HSE gives C_O + H near the interface of amorphous SiO2 on amorphous InGaZnO4 (2.2 Å into the amorphous InGaZnO4 from interface 2) (remark: one site in one model; a metastable level; the glass itself may hold the carrier; this method missed its lab check) a transition level above valence band of amorphous InGaZnO4 (0/-1) of 2.24 eV. r2SCAN molecular dynamics gives the recoil ejection of P from the surface of bare InP(110) surface (kick along the outward normal to the P atom, which has 3 P-In bonds to the surface and lies 0.01 Å below the highest atom, 1.47 nm² cell at 0 K, one trajectory after a recoil of 6.791 eV) a force pulling the P back (at 8.34 fs) of 2.43 eV/Å, a force pulling the P back (at 17.64 fs) of 3.43 eV/Å, a force pulling the P back (at 26.81 fs) of 2.88 eV/Å, a force pulling the P back (at 40.29 fs) of 1.52 eV/Å, a force pulling the P back (at 56.26 fs) of 0.99 eV/Å and a force pulling the P back (at 77.59 fs) of 0.47 eV/Å. ωB97M-V/SMD//B3LYP-D4 with no outer waters predicts that [TeO3]2- in aqueous media (trigonal pyramidal, singlet) has an intrinsic atomic orbital charge on Te of 1.86 e and a mean intrinsic atomic orbital charge per oxo ligand of -1.29 e. harmonic transition-state theory on r2SCAN+rVV10//rev-vdW-DF2 predicts that the reaction TiI4* → TiI3* + I* on Al-terminated γ-TiAl(110) precovered with 17.5 Al per nm² (1.37 nm² cell) (remark: the same calculation in rev-vdW-DF2 missed its lab check on clean surfaces' barriers; the energy of spin polarization is rev-vdW-DF2's; an adsorbed state may be short-lived; it may split as it lands; the slab's lower magnetic state isn't used; may be too fast, as any rise to the separated fragments isn't counted; DFT didn't follow the whole path) has a log10 of the forward rate constant in s⁻¹ (200 °C) of 11.7, a log10 of the forward rate constant in s⁻¹ (300 °C) of 11.8 and a log10 of the forward rate constant in s⁻¹ (400 °C) of 11.9. HSE predicts that interstitial O in amorphous In-Ga-Zn oxide (In:Ga:Zn = 2:3:1) (at a site where it rests at charge 0 as a peroxide ion, with O bonded to Ga at 1.97 Å, In at 2.33 Å, In at 2.57 Å, and O bonded to In at 2.28 Å, In at 2.43 Å, Fermi level at the conduction band minimum, against ½O2) (remark: a learned potential made the glass; not checked against measurements, and a related check on crystals missed; a single hole may be bound too weakly; one site in one model) has a formation energy (charge -1) of 0.04 eV. r2SCAN+rVV10 predicts that a gain peak (mostly the O-H stretch of OH bonded to B and Hf) in the infrared difference spectrum (after less before, reacting groups only, field normal to the surface, 20 cm-1 line width) of the step B-O-H* + HfCl4 → B-O-HfCl3* + HCl (earlier: BCl3 binds at O-H and loses Cl as HCl, then H2O replaces the grafted group's Cl with OH, releasing HCl (twice)) on α-cristobalite SiO2(101) slab bearing 4.9 single silanols (≡Si-OH) per square nanometer of surface (1.6 nm² cell) (remark: not checked against measurements; the product may have lower forms) has an infrared intensity gained (per cell, as that of one line of the same height) of 17 km/mol. HSE06//r2SCAN+rVV10 gives initially clean monoclinic WO3(001) with 0.9 O per nm² each replaced by 2 Br (1.08 nm² cell) a highest occupied level of the slab's upper half (relative to vacuum) of -7.83 eV and a lowest unoccupied level of the slab's upper half (relative to vacuum) of -6.55 eV. r2SCAN+rVV10 with HSE06 band edges gives an interstitial Li atom (Li_i) in B1 PbSe (with the pure elements as reservoirs) (remark: a lower state may be missing; not checked against measurements) a formation energy with Fermi level in mid gap of -0.91 eV and a most stable charge with Fermi level in mid gap of 1 e.